| crystal | symmetry | method | result |
|---|---|---|---|
| Au2HgS2 | I-42d | r²SCAN+rVV10 | magnetization M 0.00 μB per atom |
| TbRh2Zn | Fm-3m | PBE | ΔEf -0.61 eV/atom |
| HfTi2Nb4P | Cmcm | r2SCAN | magnetization M 0.00 μB per atom |
| Na5LiBi3 | C2 | r2SCAN | ΔEf -0.48 eV/atom |
| Hf2MnO6 | P4_2/mnm | PBE | calculated Eg^dir 1.27 eV |
| BiSbTi6 | P-4m2 | PBE | modulus of rigidity (G) 16 GPa; tensile modulus 45 GPa |
| Mn3O5 | P-1 | r²SCAN+U | ΔEf -1.93 eV/atom |
| FeHgI4 | I-4 | r²SCAN+U+rVV10 | ΔEf -0.36 eV/atom |
| GdMg8 | P-3m1 | PBE | ΔEf -0.01 eV/atom |
| F2I2Sn | I4/mmm | HSE06 | calculated Eg^dir 1.35 eV |
| GaNbO6Ra2 | Fm-3m | DD-r²SCANH with spin-orbit coupling | Eg^dir − Eg (DD-r2SCANH) 0.11 eV |
| Ir2La2Zn | C2/c | r2SCAN | magnetization M 0.00 μB per atom |